Computed values

When a surface Ir atom (bonded to 9 Ir, and to Cl of the adsorbate; 1.2 Å below the adsorbate-free surface's top heavy atom; one of 2 alike) beside reacted PCl3 (split into Cl2P (on Ir and O) and Cl (on Ir)) on Ir(111) surface with a 1/4 ML (2×2) oxygen overlayer in fcc hollow sites (adsorption density 0.98 nm⁻²) is calculated with r²SCAN+rVV10 (remark: other products may be lower), the d_min(Ir–Ir) is 2.68 angstrom, the maximum bond distance r_max(Ir–Ir) is 2.78 angstrom and the surface–adsorbate Ir–Cl bond length is 2.45 angstrom.